Task: estimate the HSE06 hybrid DFT result for ordered LaSe1.5S0.5 [Imm2, no. 44].
Answer: E_mix (ref. LaSe2 and LaS2, both Immm) 27.18 meV/atom